DFT results

We ran hybrid DFT (HSE06) on PbFCl-type PrOCl in P4/nmm and found that its largest spin moment on one atom is 1.898 μB.

We ran MS2 on the (11-20) surface of CuPt-ordered GaAlAs2 in R3m (8.0 Å film) and found that its computed band gap is 1.3 eV.

We ran DFT (PBE) on the (1 0 0) surface of Si2CGe in Pmn2_1 (film thickness 6.9 Å) and found that its ionization energy is 4.8 eV.

We ran PBE+D3(BJ) on Sn3PbI8 in P-3m1 and found that its volume is 41 Å³/atom.

When a thin (10-10)-oriented layer of TaN (approx. thickness 8 Å, Nb instead of the outermost Ta) is calculated with DFT (PBEsol), the density of states within about 0.2 eV of the Fermi level is 0.415 states/eV per atom.

We ran revTPSS on the (110) surface of SnS2 in Pa-3 (9.0 Å film) and found that its work function is 5.4 eV. As measured, SnS2 (phase not stated) has a work function of 4.81 eV (single crystal, 300 K, slight surface contamination, photoemission).

When Si5Ge3 in P-43m is calculated with Tersoff (force field), the shear modulus (Hill average) is 55.52 GPa, the Young's modulus (Hill average) is 137.9 GPa, the energy of mixing from Si and Ge in the Fd-3m structure is 7.872 meV/atom, the Poisson's ratio (Hill average) is 0.242, the Vickers hardness (empirical estimate) is 8.384 GPa and the longitudinal speed of sound in a polycrystal is 6.778 km/s.

When the (1 0 0) surface of tetragonal HfO2 (film thickness 5.4 Å) is calculated with DFT (PBEsol), the ionization energy is 4.7 eV.

We ran DFT (r2SCAN) on the (11-20) surface of GaBP2 in R3m (film thickness 5.3 Å) and found that its work function is 5.4 eV.

When the (101) surface of RbFe2Bi2 in I4/mmm (10.5 Å film) is calculated with DFT (PBE) (remark: doubtful: it includes the strain energy of another functional's geometry), the surface energy is 0.5 J/m2.

When InGa2Se3 in Cm is calculated with r2SCAN+D3(BJ), the computed smallest direct gap is 1.073 eV.

When the (1 1 0) surface of TiCo in Pm-3m (film thickness 16.6 Å) is calculated with DFT-LDA, the largest spin moment on one atom is 0.000 μB.

When B_{C} (next to 6 Nb) in HfNbAlC in P-3m1 (on 1 of 8 sublattice sites) is calculated with DFT (PBE), the substitution energy is 0.4 eV.

We ran SevenNet-l3i5 (machine-learned potential) on Mn2IrCoGe2 in P-6m2 and found that its volume is 14 Å³/atom.

We ran optB88-vdW on the (1 0 0) surface of LiIr3 in Imm2 (film thickness 4.0 Å) (remark: doubtful: it includes the strain energy of another functional's geometry) and found that its surface energy is 3.0 J/m2.

When neutral C_{i} in rhombohedral Sb (32-site supercell) is calculated with DFT (PBEsol), the largest shift of a host atom is 0.733 Å.

We ran DFT (PBEsol) on Zr substituting for Ti (site 3 of 3) in VTi3Si4 in Pmmm (1 in 12) and found that its lattice constant a is 3.538 Å, its lattice constant b is 4.200 Å, its lattice constant c is 7.517 Å, its mean distance from the doped site to its 12 nearest neighbours is 2.802 Å and its change in volume per atom is 1.545 %.

When the (1 0 0) surface of FeB-type TiSi in Pnma (film thickness 12.9 Å) is calculated with DFT (PBEsol), the surface energy is 2.6 J/m2.

We ran SevenNet-0 (machine-learned potential) on Ba3Cd2Sb4 in C2/m and found that its formation energy is -0.8 eV/atom.

When the (0 0 1) surface of Ta2VC3 in Immm (film thickness 18.6 Å) is calculated with DFT (r2SCAN), the density of states within about 0.2 eV of the Fermi level is 0.486 states/eV per atom.

When PdSi in P2_13 is calculated with DFT (r2SCAN), the density of states within about 0.2 eV of the Fermi level is 0.293 states/eV per atom.

We ran DFT-LDA on the (110) surface of RhSb3 in Im-3 (9.8 Å film) and found that its computed band gap is 0.0 eV.

We ran DFT (PBEsol) on Ti5Te2Se2 in C2/m and found that its lattice constant a is 13.78 Å, its lattice constant b is 3.539 Å, its lattice constant c is 9.548 Å, its density is 6.366 g/cm³, its mean distance to the nearest neighbour is 2.616 Å and its β of the conventional cell is 133.0 °.

We ran PET-MAD-S 1.6 (machine-learned potential) on the (110) surface of ScAlN2 in P4/mmm (8.7 Å film) and found that its surface energy is 1.2 J/m2.